Compound & Symmetry & System & Theory & Remark & Result \\
\hline
RuOCp adsorbed on Ru(0001) & - & - & rev-vdW-DF2 & - & shortest bond between an Ru atom of the adsorbate and an Ru atom of the surface 2.53 Å; smallest bond length between O of the adsorbate and Ru of the surface 2.04 Å; maximum Ru-C bond length within the adsorbate 2.23 Å; longest intra-adsorbate C-C bond length 1.44 Å; d_Ru–O of the adsorbed species 2.09 Å \\
gaseous BBr3(SMe2) & - & name: tribromo(dimethyl sulfide)boron & ωB97M-V without VV10//ωB97X-D3(BJ) & - & dipole moment 6.20 D \\
Si(100)-(2×1), with one H on each dimer atom & - & etch step (*Si)2(*SiH)Si(OH) + H2O(g) → (*Si)2Si(OH)2 + *SiH2 (H2O breaking the Si-Si dimer bond), 1.18 nm² cell & RPBE//r2SCAN+rVV10 & not checked against measurements & adsorption energy of the reactant in the initial state, negative when bound -0.16 eV; reaction energy referenced to the separated reactants -0.39 eV \\
a stack of MoSe2, WSe2 and WSe2 (bottom to top) in AbA BaB AcA stacking & - & sites lettered from the bottom, anions in capitals, strained to a common lattice & r2SCAN+rVV10 & not checked against measurements & absolute Γ-point VBM position (referenced to the vacuum above) -5.178 eV; wavefunction weight on layer 1 from the bottom at the valence band edge E$_{v}$ 12 %; wavefunction weight on layer 2 from the bottom at the valence band edge E$_{v}$ 59 %; wavefunction weight on layer 3 from the bottom at the valence band edge E$_{v}$ 29 %; energy of the conduction band bottom at K with the top-side vacuum level set to zero -4.014 eV; CBM weight on layer 1 from the bottom 100 % \\
monoclinic ZrO2 & P21/c & B on Zr's site, charge -1, B relaxed off the site, like an interstitial beside a vacancy & PBEsol & - & distance r(B–Zr) to the nearest Zr (counting atoms neighbouring B or its initial position) 2.55 Å; k$_{stretch}$(B–Zr) for the Zr closest to B among those adjacent to it or to its initial site 7.2 eV/Å²; 4th shortest B···O contact distance among O atoms adjacent to B or to its initial position 2.60 Å; radial force constant for the 4th shortest B–O contact (counting O atoms neighbouring B or its unrelaxed site) -0.9 eV/Å²; 5th shortest B···O contact distance among O atoms adjacent to B or to its initial position 3.13 Å; radial force constant for the 5th shortest B–O contact (counting O atoms neighbouring B or its unrelaxed site) -0.8 eV/Å² \\
hydroxyl-terminated α-Al$_{2}$O$_{3}$(0001), 15.3 bridging OH per nm² & - & reaction O-H* + Hf(MeCp)2Me(OMe) → O-Hf(MeCp)2(OMe)* + CH4 (first ligand exchange), slab model with a 1.37 nm² lateral cell & RPBE//r2SCAN+rVV10 & r2SCAN+rVV10 missed its lab check on barriers & forward reaction barrier from the adsorbed state 2.69 eV; ΔE$_{TS}$ with reactants at infinite separation as reference 3.17 eV; reverse barrier height with respect to the products in their adsorbed state 2.60 eV; E$_{a}$,overall incl. desorption (largest energy increase from any state to a later one) 3.17 eV \\
ferroelectric lithium tantalate & - & substitutional Zr impurity at the Li site & r2SCAN with HSE06 band edges + a polaron self-interaction correction & a charge may not be stable; such peaks were too low in GaN & peak emission energy E$_{em}$ for hole capture at charge +2 (if radiative) 3.72 eV \\
the 180° domain wall on (010) in polar orthorhombic (Pca21) HfO2 & - & with the tetragonal pattern reversed and the polar layers shifted by half a cell, at -1% biaxial strain across the polar axis & HSE06 on r2SCAN+rVV10 geometries & not checked against measurements & calculated band-gap energy (of a single domain, on the supercell's k-mesh) 6.13 eV; calculated band-gap energy (with the walls, on the supercell's k-mesh) 5.27 eV; valence-band offset relative to a single domain 0.56 eV; conduction-band edge shift relative to a single domain -0.30 eV \\
SiH(NMe2)3 adsorbed on a free monolayer of MoS2 & - & coverage 0.72 per nm², intact & HSE06-D3//r2SCAN+rVV10 & not checked against measurements & ΔE$_{ads}$ (negative means binding) -0.89 eV \\
TiN(111), with a full layer of F in the places of the next N & - & reaction F* + H2 → H* + HF, 0.93 nm² cell & r2SCAN+rVV10 & - & newly formed H-Ti bond length in the product 1.98 Å \\
AlN(0001) slab in which three of every four top aluminum atoms carry NH$_{2}$ and the fourth carries NH$_{3}$ & - & reaction N-H* + Hf(NEtMe)4 → N-Hf(NEtMe)3* + HNEtMe (Hf(NEtMe)4 = tetrakis(ethylmethylamido)hafnium), 1.00 nm² of surface per supercell & r2SCAN+rVV10 & the polar slab has an unscreened field & newly formed Hf-N bond length in the product 2.25 Å \\
Ir(111) with adsorbed ZnF$_{2}$ & - & - & detailed balance with unit sticking on optB88-vdW//rev-vdW-DF2 & the same calculation in rev-vdW-DF2 missed its lab check on binding energies & log10(k$_{des}$/s⁻¹) at 200 °C 0.6; log10(k$_{des}$/s⁻¹) at 300 °C 3.0; log10(k$_{des}$/s⁻¹) at 400 °C 4.7 \\
aqueous C2H10N2²⁺ & - & singlet, protonated at amine N ×2; ligand, in any protonation state: ethylenediamine & B3LYP-D4/C-PCM with no outer waters & - & highest harmonic frequency 3485 cm-1 \\
diamond (carbon) & - & C self-interstitial paired with the C self-interstitial, charge +1, spin 1/2, about C2h symmetry, nucleus: C with 4 C at 1.41 to 1.60 Å, 1.98 Å from the atom with the most spin, mean of 2 alike & PBEsol on HSE06 geometries & not a gapped ground state in this method & ¹³C Fermi contact term a 21.7 MHz; anisotropic ¹³C HFC A$_{aniso}$ (A∥ = A$_{iso}$ + 2A_aniso) 2.00 MHz; spin density integrated over the atom's Voronoi cell 0.017 electrons \\
amorphous In-Zn oxide (In:Zn = 1:2) & - & Zn atom (bonded to 4 O; 3.45 Å from the defect) at an O vacancy holding two H (charge +2; as one H on metal and a hydroxyl; the missing O was bonded to 2 In and 2 Zn; nearest metals Zn at 1.9 Å, In at 2.0 Å, In at 2.3 Å, Zn at 3.0 Å and Zn at 3.5 Å) & r2SCAN & such values missed their lab check; a learned potential made the glass & ⁶⁷Zn C_Q -26.6 MHz; η$_{Q}$ 0.63 \\
wz-AlN:Mg,Ti with 8.33% Mg and 8.33% Ti as percentages of all cation sites & - & single-domain (0001) epitaxial film, +3% biaxial strain, alloy modeled by one Al$_{40}$Mg$_{4}$Ti$_{4}$N$_{48}$ SQS & r2SCAN+rVV10 & not checked against measurements & piezoelectric constant e$_{33}$ 2.69 C/m²; piezoelectric constant e$_{31}$ -0.45 C/m²; piezoelectric constant e$_{15}$ -0.08 C/m²; effective piezoelectric stress coefficient e$_{31}$,f of a clamped film -1.85 C/m² \\
a-InGaZnO$_{4}$ (cooling rate 3 K/ps) & - & O atom (bonded to 1 In, 1 Ga and 2 Zn at 1.88 to 2.29 Å), melt-quench model no. 5, without defects & LAK on r2SCAN geometries & such values missed their lab check; a learned potential made the glass & ¹⁷O quadrupole coupling constant (C_Q) -2.29 MHz \\
amorphous Si$_{3}$N$_{4}$, surface groups: 4.3 NH$_{2}$/nm² + 4.3 NH/nm² & - & reaction [C2H4S2]H* + MoCl5 → [C2H4S2]MoCl4* + HCl at a full inhibitor layer of 1,2-ethanedithiol (bound by ethanedithiol + NH2* → C2H5S2* + NH3; 3.4 per nm²), A = 1.16 nm², P = 10 Pa & transition-state theory on optB88-vdW//r2SCAN+rVV10 & not checked against measurements; its edge-sharing tetrahedra may be unusually reactive; one patch of a glass that a learned potential made; the reference layer relaxed to a lower form; the slab has a lower form; with estimated vibrations & E$_{a}$(from adsorbed state, 400 °C) in the Arrhenius rate law 0.77 eV; log10(k/s⁻¹) from the adsorbed state at 400 °C 7.4; log k$_{b}$ (base 10, backward reaction, s⁻¹) at 400 °C 8.2; log10 γ (γ = reaction probability per collision) at 400 °C -1.9 \\
intermediate in the aqueous cleavage of the Si-C bond of Si(OH)3-CH2SiH3 (a cluster model of SiC or SiCO) by HF2⁻ & - & 1 further explicit water, etchant at 1 mol/L, associative path; at this point: adduct & B3LYP-D4/C-PCM & - & r(Si–C_leaving) 1.877 Å; internuclear separation R(Si–F) of the new bond 1.831 Å; entering group–reaction centre–leaving group bond angle 89 deg \\
single Ni_Al defect 1.1 Å beneath the Al-terminated Al$_{3}$Ta(110) surface & - & - & BEEF-vdW on rescaled rev-vdW-DF2 geometries & the same calculation in rev-vdW-DF2 missed its lab check on pure metals & substitutional incorporation energy of Ni from its ferromagnetic elemental solid, with the displaced Al placed in solid Al 0.45 eV; solute segregation energy (zero at the corresponding site 4.0 Å deep, negative where this site is more stable) -0.15 eV \\
gas-phase reaction TiCl(OH)3 → Ti(OH)3 + Cl & - & - & a collision-limit estimate on ωB97M-V//PBE0-D3(BJ) & not checked against measurements & common logarithm of an upper bound on the high-pressure-limit rate constant in s⁻¹ at 200 °C -26.8; common logarithm of an upper bound on the high-pressure-limit rate constant in s⁻¹ at 300 °C -19.2; common logarithm of an upper bound on the high-pressure-limit rate constant in s⁻¹ at 400 °C -13.8 \\
SiO2 on Si(110) & - & Si atom (bonded to 1 H at 1.65 Å and 4 Si at 2.34 to 2.53 Å; bonded to the added H; 4.5 Å into the Si from the interface) at interstitial H (charge -1; 4.5 Å into the Si from the interface) in a stack & HSE06 ΔSCF & atoms' shifts narrowly missed their lab check; one small model of the interface; the frozen core made Si's shifts 12% too large in test molecules & defect-induced shift in the Si 2p binding energy of the same atom -0.52 eV \\
free-standing (111) slab of monoclinic (P21/c) Hf$_{0.5}$Zr$_{0.5}$O$_{2}$ with 5 cation layers & - & Hf and Zr ordered on alternate planes, 4 peroxide-forming O added to each side of the 49 Å² slab cell & r2SCAN+rVV10 & not checked against measurements & surface energy γ (mean of both faces, relative to the crystal and free O2 at 0 K) 2.19 J/m^2; E$_{form}$ from bulk monoclinic P21/c and free molecular O$_{2}$ at 0 K 669.5 meV per cation; ΔE per O added as peroxide (from bare film + O$_{2}$, ΔE < 0 favourable) 0.417 eV; absolute value of the vacuum-level discontinuity across the film 0.14 eV; ionization energy shift with respect to the bare film (referenced to the bulk band edge, average of both faces) 1.05 eV \\
AlMe3 adsorbed on bare rutile SnO2(110) & - & associative (non-dissociative) adsorption at 0.78 nm⁻² & rev-vdW-DF2//r2SCAN+rVV10 & not checked against measurements; the gap nearly closes, so it's sensitive to the cell and method; depends on the slab's thickness; counts from the monomer, though the vapour can be largely dimers; at best metastable, as a reacted form is lower in r2SCAN+rVV10 & ΔE$_{ads}$ (negative means binding) -1.62 eV \\